compound & symmetry & method & result \\
\hline
CaSc₄Pd₅ & P4/mmm, tetragonal & r²SCAN & mean atoms-in-molecules (AIM) charge on Ca 1.32 e; mean atoms-in-molecules (AIM) charge on Sc 1.60 e; mean atoms-in-molecules (AIM) charge on Pd -1.54 e \\
Sc₇Cu₂Se₂ & Imm2, orthorhombic & r²SCAN & main component Vzz of the EFG tensor at Cu 3.26 ×10²¹ V/m²; asymmetry parameter of the electric field gradient at Cu 0.91; Cu quadrupolar coupling magnitude 17.4 MHz; position of the highest-frequency peak in the copper NQR spectrum 9.82 MHz \\
La₂Ir₃PtSn₄ & P-4m2, tetragonal & r²SCAN & 5d orbital population per Pt atom (occupied states) 9.0; normalized first moment of the occupied Pt 5d projected density of states about EF -3.57 eV; 5s orbital population per Sn atom (occupied states) 1.3; normalized first moment of the occupied Sn 5s projected density of states about EF -8.05 eV; 5p orbital population per Sn atom (occupied states) 2.6; normalized first moment of the occupied Sn 5p projected density of states about EF -3.47 eV \\
Zr₂Ir₅Al & Pbam, orthorhombic & r²SCAN & mean atoms-in-molecules (AIM) charge on Zr 1.84 e; mean atoms-in-molecules (AIM) charge on Ir -1.14 e; mean atoms-in-molecules (AIM) charge on Al 2.03 e \\
Y₂MgGa & P4/mmm, tetragonal & r²SCAN & bulk resistivity times mean free path along the axis where the product is largest 25.8 ×10⁻¹⁶ Ω m² \\
Zr3IrC & Cmcm & r²SCAN & average volume per atom 17.4 Å³ per atom \\
Y₂Mg₃Ag₄ & P-3m1, trigonal & r²SCAN & reflectivity (450 nm) 47 %; reflectivity (550 nm) 55 %; reflectivity (633 nm) 67 %; reflectivity (650 nm) 67 % \\
Zr₃Si & I4/mmm, tetragonal & r²SCAN & average volume per atom 20.3 Å³ per atom \\